clean β-Si3N4(10-10) surface, etch step SF6(g) → F (on 1 Si) + SF5 (near the surface, with no covalent bond to it), with the surface's N-Si and N-Si parted (SF6 breaking its S-F bond), periodic slab with a lateral area of 1.32 nm²
functional: rev-vdW-DF2//r²SCAN+rVV10
remark: not checked against measurements
adsorption energy before reaction (negative if bound): -0.26 eV
reaction energy (from the separated reactants to the product): -2.70 eV

clean Si(111)-2×2 with adatoms, reaction B(CH3)3(g) → B(CH3)2* + CH3* (dissociative adsorption; B(CH3)2 goes to the Si rest atom and CH3 to the Si adatom) at an adatom and the nearest rest atom (bare Si and bare Si), 1.54 nm² cell
functional: RPBE//r²SCAN+rVV10
remark: not checked against measurements
adsorption energy before reaction (negative if bound): 0.18 eV
reaction energy (from the separated reactants to the product): -0.93 eV

OH-terminated α-cristobalite SiO2(101) with 4.9 OH nm⁻² as single silanols, reaction B-O-H* + TiCl4 → B-O-TiCl3* + HCl (next cycle's ligand exchange; following O-H* + BCl3 → O-BCl2* + HCl and then O-BCl2* + H2O → O-BCl(OH)* + HCl and then O-BCl(OH)* + H2O → O-B(OH)2* + HCl; the grafted B is bonded to one O of the surface), periodic cell with a 1.63 nm² cross section
functional: r²SCAN+rVV10
remark: not checked against measurements
adsorption energy before reaction (negative if bound): -0.71 eV
reaction energy (from the separated reactants to the separated products): 0.26 eV
reaction energy (from the separated reactants to the separated products, at the best site found): -0.04 eV
reaction energy (from the separated reactants to the adsorbed products, before desorption): -0.13 eV
desorption energy of the gaseous product: 0.39 eV

otherwise bare InN(10-10), reaction GaCl3(g) + NH2* → NH(GaCl2)* + HCl(g) (exchange with a surface group; the two bonds swap partners) at a surface In atom, with an H-terminated N neighbour, 1.61 nm² supercell
functional: HSE06-D3(BJ)//r²SCAN+rVV10
remark: not checked against measurements; the surface rearranged as it relaxed
adsorption energy before reaction (negative if bound): -3.78 eV
reaction energy (from the separated reactants to the separated products): 0.20 eV

bare Ge(111), with adatoms and rest atoms (2×2), etch step CH2F2(g) → CH2F (on 1 Ge) + F (on 1 Ge) (CH2F2 breaking its C-F bond), periodic slab with a lateral area of 1.66 nm²
functional: RPBE//r²SCAN+rVV10
remark: not checked against measurements
adsorption energy before reaction (negative if bound): 0.09 eV
reaction energy (from the separated reactants to the product): -0.90 eV

bare TiN(100), reaction CoCp(CO)2 → Co(C5H5)(CO)* + CO* (dissociative adsorption), 1.16 nm² cell
functional: RPBE//r²SCAN+rVV10
remark: not checked against measurements; its electronic state is in doubt
adsorption energy before reaction (negative if bound): 0.42 eV
reaction energy (from the separated reactants to the product): 0.70 eV

bare Ir(111), reaction CCTBA → CO* + C11H10Co2O5* (dissociative adsorption), 1.02 nm² cell
functional: rev-vdW-DF2//r²SCAN+rVV10
remark: not checked against measurements
adsorption energy before reaction (negative if bound): -0.58 eV
reaction energy (from the separated reactants to the product): -2.87 eV

clean AlN(10-10), reaction AsH3(g) → AsH2* + H* (dissociative adsorption; AsH2 goes to the Al atom and H to the N atom) at two top atoms that face each other across a trough (bare Al and bare N), 1.23 nm² cell
functional: HSE06-D3(BJ)//r²SCAN+rVV10
remark: not checked against measurements
adsorption energy before reaction (negative if bound): -1.15 eV
reaction energy (from the separated reactants to the product): -2.18 eV